Calculated properties

Within r2SCAN, YZrIrO₆ in #14 (nonmagnetic calculation) is found to have a theoretical density of 7.09 g/cm3, a cohesive energy of 6.35 eV atom⁻¹ and a DOS(EF) of 0.566 per eV per atom.
NiW₂O₇ in #2 was studied in r²SCAN+U+rVV10, where its theoretical density equals 8.01 g/cm3 and its energy relative to the most stable decomposition products equals 25 meV atom⁻¹.